With harmonic transition-state theory on optB88-vdW//rev-vdW-DF2, we obtain for the reaction Zn(C2H5)* → Zn* + C2H5* on Ir(111) (remark: the same calculation in rev-vdW-DF2 missed its lab check on barriers; no saddle, as the path falls straight to the products) a log10 k_fwd (s⁻¹) at 200 °C of 9.0, a log10 k_fwd (s⁻¹) at 300 °C of 9.4, a log10 k_fwd (s⁻¹) at 400 °C of 9.6 and a base-10 logarithm of the per-site reverse rate constant in s⁻¹ at 300 °C and unit coverages of 8.7.

Calculations on the reaction Al(CH3CH(CH2)CH3)(Cp)* → Al(CH3CH(CH2)CH3)* + (Cp)* on Al-terminated θ-CuAl2(001) with harmonic transition-state theory on rev-vdW-DF2 (remark: this method missed its lab check on barriers; a bond is so stretched that an adsorbate may be little more than its pieces; the path may not begin at the reactant's pose; no saddle was found on the path) yield a log10 k_fwd (s⁻¹) at 200 °C of 13.0, a log10 k_fwd (s⁻¹) at 300 °C of 13.1 and a log10 k_fwd (s⁻¹) at 400 °C of 13.1.

With harmonic transition-state theory on optB88-vdW//rev-vdW-DF2, we obtain for the surface reaction Ti(NH3)Cl3(ads) → Ti(HCl)(NH2)Cl2(ads) on TiN(100) with N/Ti termination (remark: the same calculation in rev-vdW-DF2 missed its lab check on barriers; further bonds break past the saddle) a log10 k_fwd (s⁻¹) at 200 °C of -4.5, a log10 k_fwd (s⁻¹) at 300 °C of -1.4, a log10 k_fwd (s⁻¹) at 400 °C of 0.8 and a log₁₀ of the backward rate constant k_b (s⁻¹) at 300 °C of 9.0.

With harmonic transition-state theory on RPBE//rev-vdW-DF2, we obtain for the Ru(0001) surface reaction between an adsorbed hfac ligand and CH3OH* that produces H(hfac)* and CH3O* (Hhfac: hexafluoroacetylacetone (enol), hfac: hexafluoroacetylacetonate) (remark: a lower minimum lies just before the saddle) a lg(k_f/s⁻¹) at 200 °C, site-normalised, unit coverages of 9.0, a lg(k_f/s⁻¹) at 300 °C, site-normalised, unit coverages of 9.4 and a lg(k_f/s⁻¹) at 400 °C, site-normalised, unit coverages of 9.7.